Calculated properties

Calculations on the band of the scissor of SiH2 bonded to two Si (one mode per cell) at the reacting site before the step Cl* + H* → HCl(g) (with both atoms from the first of two neighbouring top atoms that aren't dimerised (SiH-Cl and SiH-H); each site atom also has an outer H) on Si(001)-(2×1) surface terminated with hydrogen except at the reaction site (cell area 2.4 nm²) with DFT-PBEsol (remark: not checked against measurements; rough, from few k-points) yield an infrared intensity (per cell, summed over both in-plane directions) of 4.4 km/mol. Calculations on the band of the rock of CH3 bonded to C (mixed with the twist of CH2 bonded to C and Zn; the higher in wavenumber of 2 such; one mode per cell) at the reacting site after the step O-H* + ZnEt2 → O-ZnEt* + C2H6 on hydroxylated (-111)-oriented monoclinic HfO2 surface with 2.3 × 10¹⁴ terminal and 2.3 × 10¹⁴ bridging OH per cm² (cell area 1.3 nm²) with rev-vdW-DF2 (remark: not checked against measurements; the product may have lower forms) yield an infrared intensity (per cell, field normal to the surface) of 0.3 km/mol. With r²SCAN+rVV10, we obtain for the band of the rock of CH3 bonded to N (mixed with the antisymmetric N-C stretch of CH3 bonded to N; the 4th highest in wavenumber of 4 such; one mode per cell) at the reacting site after the step O-H* + SiMe2(NMe2)2 → O-SiMe2(NMe2)* + HNMe2 on α-cristobalite SiO2(101) surface with 4.9 single silanol groups per nm² (cell area 1.6 nm²) (remark: not checked against measurements; the product may have lower forms) an infrared intensity (per cell, field normal to the surface) of 9.1 km/mol. Calculations on the band of the bend of NH bonded to two Si (one mode per cell) at the reacting site after the step N-H* + SiMe3Cl → N-SiMe3* + HCl on (0001) face of beta-Si3N4 carrying 6.0 NH2 sites and 6.0 NH sites per nm² (cell area 1.5 nm²) with rev-vdW-DF2 (remark: not checked against measurements; the product may have lower forms) yield an infrared intensity (per cell, field normal to the surface) of 58 km/mol.